Within hybrid DFT (HSE06), PdPt (I4₁/amd, No. 141) (remark: doubtful: it includes the strain energy of another functional's geometry) is found to have a ΔE relative to the CuPt-type structure of 24.07 meV per atom.